Computed values

According to r²SCAN, against HSE06's band edges, interstitial H in Sr₃LaAlNb₄SiO₁₄ (#4) has a ΔE_form(H_i, q = +1) at the VBM of 1.61 eV.